Calculated properties

We ran r2SCAN on a ruthenium-on-niobium substitution in double perovskite Sr₂AlNbO₆ (1 in 4) and found that its net spin moment of the cell is 3.001 μB.

We ran BEEF-vdW on an arsenic-on-tellurium substitution in monoclinic Mg₃Se₂Te (Cc) (1 in 8) and found that its net spin moment of the cell is 1 μB and its largest spin moment on one atom is 0.287 μB.

When a neutral Sb-on-Cd antisite in CsKCd2Sb2 (P-3m1) (24-atom cell) is calculated with PBEsol (remark: doubtful: the moment doesn't fit the electron count, so bands are partly filled on this k-mesh), the net spin moment of the cell is 0.644 μB and the largest spin moment on one atom is 0.149 μB.

When a neutral vacant gallium site (site 5 of 6) in monoclinic Ga₈N₇P (Cm) (32-atom cell) is calculated with r2SCAN (remark: doubtful: the moment doesn't fit the electron count, so bands are partly filled on this k-mesh), the net spin moment of the cell is 1.653 μB and the largest spin moment on one atom is 0.522 μB.

When Ca substituting for Sc (next to 5 Cl and 1 Co) in Sc7CoCl12 (R-3) (1 in 14) is calculated with PBEsol, the net spin moment of the cell is 1 μB and the largest spin moment on one atom is 0.111 μB.

When neutral interstitial oxygen in cubic Li₆PO₅Br (F4̄3m) (52-atom cell) is calculated with TASK, the net spin moment of the cell is 2 μB and the largest spin moment on one atom is 1.297 μB.

When Zr substituting for Gd in GdVO4 (I41/amd) (1 in 6) is calculated with PBEsol (remark: doubtful), the net spin moment of the cell is 34.81 μB and the largest spin moment on one atom is 6.863 μB.

We ran SCAN+rVV10 on a selenium-on-nickel substitution in wolframite-type NiMoO₄ (1 in 4) (remark: not the ground state; doubtful: the moment doesn't fit the electron count, so bands are partly filled on this k-mesh) and found that its net spin moment of the cell is 5.838 μB and its largest spin moment on one atom is 1.636 μB.

We ran LDA on an arsenic-on-selenium substitution (next to 4 Zn) in orthorhombic MgZn₂SSe₂ (Imm2) (1 in 10) and found that its net spin moment of the cell is 0.926 μB and its largest spin moment on one atom is 0.346 μB.

When a neutral vacant arsenic site in tetragonal B₂AsP (P4̄m2) (32-atom cell) is calculated with r2SCAN, the net spin moment of the cell is 0.999 μB and the largest spin moment on one atom is 0.109 μB.

We ran SCAN+rVV10 on a neutral vacant gallium site (site 3 of 3) in orthorhombic Ga₃AlP₃As (Pmm2) (32-atom cell) (remark: doubtful: the moment doesn't fit the electron count, so bands are partly filled on this k-mesh) and found that its net spin moment of the cell is 1.873 μB and its largest spin moment on one atom is 0.294 μB.

We ran PBEsol on F substituting for O (4-fold site) in Na2SiTeO6 (R3) (1 in 24) and found that its net spin moment of the cell is 1 μB and its largest spin moment on one atom is 0.170 μB.

We ran PBEsol on an antimony-on-sulfur substitution in tetragonal MgHgZn₂S₄ (I4̄2m) (1 in 16) (remark: doubtful) and found that its net spin moment of the cell is 0.333 μB and its largest spin moment on one atom is 0.083 μB.

When a neutral nickel antisite on the ruthenium site in trigonal Ba₃Ru₂NiO₉ (P3̄m1) (30-atom cell) is calculated with r2SCAN-L (remark: not the ground state), the net spin moment of the cell is 12 μB and the largest spin moment on one atom is 1.754 μB.

We ran PBEsol on Y substituting for Cd in chalcopyrite CdSiAs2 (I-42d) (1 in 8) (remark: doubtful) and found that its net spin moment of the cell is 0.236 μB and its largest spin moment on one atom is 0.036 μB.

When a neutral gallium antisite on the arsenic site in orthorhombic GaAl₃P₃As (Amm2) (32-atom cell) is calculated with mBJ (remark: doubtful: the moment doesn't fit the electron count, so bands are partly filled on this k-mesh), the net spin moment of the cell is 1.333 μB and the largest spin moment on one atom is 0.248 μB.

When Fe substituting for In (next to 2 N and 2 P) in In3NP2 (I-4m2) (1 in 15) is calculated with TM, the net spin moment of the cell is 2.926 μB and the largest spin moment on one atom is 2.803 μB.

We ran rVV10 on a lutetium-on-tungsten substitution in 2H-WSe₂ (P6₃/mmc) (1 in 8) (remark: doubtful) and found that its net spin moment of the cell is 0.936 μB.

When a sulfur-on-oxygen substitution in trigonal SrRuOsO₆ (P312) (16.7% S) is calculated with r2SCAN (remark: doubtful), the net spin moment of the cell is 0.000 μB and the largest spin moment on one atom is 1.387 μB.

When a germanium-on-phosphorus substitution in orthorhombic NaScP₂S₆ (Fdd2) (25% Ge) is calculated with TPSS (remark: doubtful), the net spin moment of the cell is 0.333 μB and the largest spin moment on one atom is 0.045 μB.

We ran HSE06 on a titanium-on-manganese substitution in a sheet of MnAsSe₄ (25% Ti) and found that its net spin moment of the cell is 7.962 μB and its largest spin moment on one atom is 3.355 μB.

We ran r2SCAN+D3(BJ) on a tellurium-on-bromine substitution in orthorhombic Tl₂O₂ClBr (Pmm2) (1 in 4) and found that its net spin moment of the cell is 1 μB and its largest spin moment on one atom is 0.623 μB.

When Nb substituting for Zn (site 4 of 5) in 15R-ZnS (R3m) (20% Nb) is calculated with PBEsol (remark: doubtful: the cell isn't fully relaxed), the net spin moment of the cell is 0.060 μB and the largest spin moment on one atom is 0.043 μB.

We ran PBEsol on an iron-on-molybdenum substitution in C40 MoSi₂ (1 in 9) and found that its net spin moment of the cell is 1.938 μB and its largest spin moment on one atom is 1.478 μB.